DFT results

At the r²SCAN-D4//ωB97X-D3(BJ) level, the oxidative addition Ni(CO)₃(g) + HF(g) → NiHF(CO)₃(g) (remark: the same calculation in ωB97M-V missed its lab check on transition metals' reaction enthalpies; the path may end in a higher isomer of the product) shows a reaction enthalpy at 298 K of 89.3 kJ/mol. According to HSE06 at r²SCAN's lattice, P on In's site next to Sn on In's site in zinc-blende InP in F-43m (charge +1, Cs symmetry) has a mean distance from P to 3 P neighbours (for the defect's P, 64-site cell, one k-point) of 2.257 Å. According to r²SCAN, diamond (Fd-3m) with Te on 1.56% of the C sites (2.8×10²¹ cm⁻³) (periodic array of neutral dopants, at the undoped r2SCAN lattice, site symmetry 3m, no spin-orbit coupling) (remark: not checked against measurements) has a calculated band gap of the undoped host of 4.331 eV. At the r²SCAN on r²SCAN+rVV10 geometries level, an N atom (bonded to 2 C, and to Al of the surface) of intact adsorbed pyridine on hydroxyl-covered α-Al₂O₃(11̄02) bearing 4.1 bridging and 4.1 terminal OH per nm² (coverage = 0.82/nm2) shows a Bader charge of N (ground state) of -1.45 e, a Bader charge of N (with the core hole, counting its charge) of -1.27 e and an adsorbate's gain of Bader electrons with the core hole (which overstates the charge transfer) of 0.17. According to DD-PBE0 on HSE06 geometries, the Sc-vacancy pair (Sc_Mg–V_Mg) in B1 magnesium monoxide (charge 0, spin 1/2, about Cs symmetry, nucleus: O with 6 Mg at 2.08 to 2.15 Å, 2.94 Å from the atom with the most spin) (remark: HSE06, which gave the structure, may spread the hole too far) has an isotropic ¹⁷O hyperfine coupling a of -2.12 MHz, an axial ¹⁷O hyperfine coupling b (A∥ = a + 2b) of -3.73 MHz, a quadrupole coupling eQVzz/h of ¹⁷O of -0.60 MHz and a net spin on the atom (in its Voronoi cell) of 0.019 electrons. At the r²SCAN on HSE06 geometries level, a vacancy of O next to interstitial H in ZrSiO4 in I41/amd (charge -2, spin 1/2, about C1 symmetry, nucleus: Si with 3 O at 1.70 to 1.72 Å, 2.75 Å from the atom with the most spin) shows a net spin on the atom (in its Voronoi cell) of 0.057 electrons. At the r²SCAN+rVV10 level, the band of the bend of OH bonded to two Zr (mixed with the rock of CH3 bonded to Si; the lower in wavenumber of 2 such; 3 modes per cell) at the reacting site after the step O-H* + SiMe3(NMe2) → O-SiMe3* + HNMe2 on hydroxylated m-ZrO₂(001) (7.5 μ-OH per nm²) (computational cell 1.1 nm² in area) (remark: the product may have lower forms; less sure, as it couples to atoms that were held) shows a share of the named motion in the band of 74 %. According to LAK on r²SCAN geometries, InP (F-43m) with Ca on 3.12% of the In sites (6.1×10²⁰ cm⁻³) (periodic array of neutral dopants, at the undoped r2SCAN+rVV10 lattice, no spin-orbit coupling) (remark: not checked against measurements) has a dopant scattering potential for holes (rms matrix element times cell volume, between states 0.53 Å⁻¹ apart and 0.23 eV from the band edge) of 49 eV Å³. At the r²SCAN ΔSCF on r²SCAN+rVV10 geometries level, an F atom (bonded to Si of the surface) of reacted SF4 (split into F3S (on Ge) and F (on Si)) on (100)-oriented Si₀.₅Ge₀.₅ in the 2×1 dimer reconstruction with one chemisorbed H at every dimer atom (coverage = 0.82/nm2) (remark: not checked against measurements; one random arrangement of the alloy; other products may be lower) shows a core-level F 1s binding-energy shift (relative to F bonded to S in gaseous SF4, a mean over 4 such atoms) of -3.67 eV, an initial-state part of the F 1s shift (relative to F bonded to S in gaseous SF4, a mean over 4 such atoms) of -1.62 eV and a final-state (screening) part of the F 1s shift (relative to F bonded to S in gaseous SF4, a mean over 4 such atoms) of -2.05 eV. According to r²SCAN-D4/SMD//B3LYP-D4 with no outer waters, the aqueous conversion of [Co(H3SiO4)2(H2O)4]⁺ (octahedral, singlet, ligand bound by 2 O, protonated at O ×6) to [Co(H3SiO4)2(H2O)4]⁺ (octahedral, quintet, ligand bound by 2 O, protonated at O ×6) (ligand, in any protonation state: silicate) (remark: not checked against measurements) has a standard Gibbs energy change at 25 °C of -4.4 kJ/mol. At the PBEsol level, tantalum atoms randomly occupying ruthenium lattice sites in elemental ruthenium (Ru) in P6₃/mmc (3.1 defects per 100 lattice sites) shows a density of states at the Fermi level of 0.81 states/(eV atom). According to PBEsol, layered hexagonal (held flat) Al0.67Sc0.33N with Zn on 8.33% of the cation sites and O on 8.33% of the anion sites (stress-free, one quasi-random Al28Sc16Zn4N44O4 cell) (remark: not checked against measurements) has an energy relative to the wurtzite phase of 57.1 meV per formula unit. At the PBEsol ΔSCF on r²SCAN+rVV10 geometries level, a surface Pd atom (bonded to H and 9 Pd, and to Si of the adsorbate; 0.1 Å above the adsorbate-free surface's top heavy atom) beside reacted SiH4 (split into SiH (on Pd) and 3 × H (on Pd)) on clean Pd(111) (coverage = 0.95/nm2) (remark: its lab check passed, but had no case like this; other products may be lower) shows a core-level Pd 3d5/2 binding energy (from the Fermi level, calibrated to one measured line) of 335.95 eV and a core-level Pd 3d5/2 binding-energy shift (relative to the substrate's own line) of 0.86 eV. According to harmonic transition-state theory on RPBE//rev-vdW-DF2, CH₃OH(a) → CH₃(a) + OH(a) on chlorine-precovered molybdenum (110) at 8.9 Cl nm⁻² (slab area 1.12 × 10⁻¹⁴ cm² per cell) (remark: the layer rearranges into a higher form than its reference, and a lower one may exist) has a log10 of the backward rate constant in s⁻¹ (300 °C, per site at unit coverages) of 2.1 and a log10 of the reaction probability per collision from the gas (300 °C, if the layer doesn't block it) of -24.1. At the LAK on r²SCAN geometries level, a Zn atom (bonded to 4 O; 2.52 Å from the defect) at interstitial H (charge -1; as a hydroxyl; nearest metals Ga at 2.4 Å, Zn at 2.5 Å, Zn at 2.5 Å, Zn at 2.7 Å and Zn at 2.7 Å) in amorphous Ga-Zn oxide (Ga:Zn = 1:2) (remark: such values missed their lab check; a learned potential made the glass; metals trap two of the electrons, and in HSE06 such forms are almost never as stable as charge +1; includes a lasting rearrangement of the glass; the sign means little, as η is near 1) shows a quadrupole coupling C_Q of ⁶⁷Zn of -23.9 MHz. At the rev-vdW-DF2 level, Ti(N(CH3)2)Cl adsorbed on Si/Ti-terminated Ti5Si3(0001) (remark: the program warned about an electronic state) shows a net Bader charge on the adsorbate of 0.02 e, a work function change on adsorption (one adsorbate per 1.44 nm²) of -0.45 eV and a highest harmonic wavenumber of the adsorbate of 3024 cm-1. According to HSE06, the La-Y pair (La_Hf–Y_Hf) in ordered Hf₀.₅Zr₀.₅O₂ in Pc (ordered alloy, lowest-energy configuration for each charge state) (remark: not checked against measurements) has a lowest principal value of the elastic dipole (positive if it expands the crystal) (charge 0) of 23.2 eV, a middle principal value of the elastic dipole (positive if it expands the crystal) (charge 0) of 26.5 eV and a highest principal value of the elastic dipole (positive if it expands the crystal) (charge 0) of 31.4 eV. At the HSE06 level, interstitial F in Ta3N5 in Cmcm (with the pure elements as reservoirs) (remark: a lower state may be missing; the guest may have taken a host atom's site; an unsure finite-size correction; not checked against measurements) shows a formation energy with Fermi level at valence band top (charge +5) of -6.45 eV. According to r²SCAN+rVV10, the reaction Si2H6(g) → SiH3* + SiH3* (dissociative adsorption) at the two atoms of one dimer (bare As and bare As) on clean GaAs(001)-β2(2×4) (first-layer dimer, supercell area 2.55 nm²) has a Si-As distance at the transition state (a bond that the reaction forms, shorter of two) of 2.38 Å, a Si-As distance at the transition state (a bond that the reaction forms, longer of two) of 2.85 Å, a Si-Si distance at the transition state (a bond that the reaction breaks) of 2.92 Å and a lower bound on the transition state's imaginary frequency of 155 cm-1. At the PBEsol on r²SCAN+rVV10 geometries level, a slab model of the monoclinic ZrO₂ (001) surface (P21/c, free-standing, 6 cation layers) (unpassivated slab, 2×1 in-plane supercell, 1 Al in place of Zr and 1 H interstitial per 54 Å², dopants in the outermost cation plane) (remark: not checked against measurements; includes a lasting rearrangement of the host) shows a solution energy (taking up corundum and H2O and giving off monoclinic ZrO2) of -0.654 eV per Al and a change on doping in the vacuum-level step (face near the dopants minus far face) of -0.59 eV. According to DD-RSH-CAM, substitutional Si on the Pb site (Si_Pb) in rocksalt lead monosulfide has a distance from the Si atom to its nearest neighbour, S (charge +2) of 2.12 Å and a displacement of the Si atom from the lattice site (charge +2) of 0.81 Å. At the PBEsol on r²SCAN geometries level, Zn diffusing by the vacancy mechanism in nickel disilicide (NiSi₂) in Fm3̄m (substitutional on the Si site, paired with V_Si) (remark: the same calculation in r2SCAN missed its lab check; an upper bound) shows an activation energy of diffusion at a fixed vacancy concentration of 1.46 eV. According to ωB97M-V//ωB97X-D3(BJ), the gas-phase reaction of Rh(hfac)(CO) with H₂O to give RhH(hfac)(OH)(CO) (hfac: hexafluoroacetylacetonate) (remark: this method missed its lab check on activation energies) has an activation enthalpy at 298 K (from separated reactants, singlet path) of 18.1 kJ/mol. According to RPBE//r²SCAN+rVV10, the reaction O-SbCl2* + H2S → O-SbCl(SH)* + HCl (co-reactant's ligand exchange; following O-H* + SbCl3 → O-SbCl2* + HCl; the grafted Sb is bonded to one O of the surface) on α-cristobalite SiO₂(101) with 4.9 single Si-OH groups per nm² (slab model with a 1.63 nm² lateral cell) (remark: not checked against measurements) has an adsorption energy before reaction (negative if bound) of -0.08 eV, a reaction energy (from the separated reactants to the separated products) of 0.35 eV, a reaction energy (from the separated reactants to the separated products, at the best site found) of 0.19 eV, a reaction energy (from the separated reactants to the adsorbed products, before desorption) of 0.32 eV and a desorption energy of the gaseous product of 0.02 eV.